Computed values

Crystal	Symmetry	Functional	Result
C14H4N2O8Zn2	P42/mnm	r2SCAN + SOC	valence-band spin splitting 0.00 meV; α (VB spin splitting) 0.00 eV Å; spin splitting ΔCB 0.00 meV; k-linear conduction-band spin-splitting coefficient 0.00 eV Å
rhombohedral V3TaSe8	R-3m	r2SCAN+rVV10	Ta local moment 0.13 Bohr magnetons; V local moment 1.44 Bohr magnetons
triclinic ThNiCsSe3	P-1	r2SCAN+rVV10	absolute value of the nuclear quadrupole coupling constant of nickel 20.3 MHz; highest ν_NQR(Ni) 10.3 MHz; electric field gradient Vzz at Th 9.96 ×10²¹ V/m²; quadrupole asymmetry parameter for thorium 0.02; absolute value of the nuclear quadrupole coupling constant of thorium 749 MHz; highest ν_NQR(Th) 225 MHz
triclinic C12H14N2O3	P-1	r2SCAN+rVV10 shifted to the HSE06 gap	refractive index extrapolated to infinite wavelength 1.90; ε∞ 3.60; real part of the complex refractive index at 589 nm 2.10; birefringence in the long-wavelength limit 0.629; refractive-index anisotropy at 589 nm 1.029; threshold energy for direct absorption of 1 per micrometer 2.77 eV